Compound, Symmetry, Theory, Result
Na2SrSn4, "C2/c, no. 15", r²SCAN, energy of formation -0.4 eV/atom
Y3Mg3PdPtCu, "P-6, no. 174", r²SCAN, elastic constant (C11) 102 GPa; elastic constant (C12) 53.8 GPa; elastic constant (C13) 68.0 GPa; elastic constant (C33) 98.0 GPa; elastic constant (C44) 33.0 GPa
TlNb3VCl11, "Pnma, no. 62", HSE, calculated band gap 1.2 eV
Lu2Te3, Fddd, r2SCAN+rVV10, volume 33 Å³/atom